Within DFT (r2SCAN), In$_4$GaAs$_2$P$_3$ (R3m) (remark: without LO-TO splitting) is found to have a top optical phonon of 356 cm⁻¹.
Within DFT (r2SCAN), the Nb-Mo-Cu-Al compound NbMoCuAl$_5$ (Pmm2) is found to have an energy of formation of -0.35 eV per atom.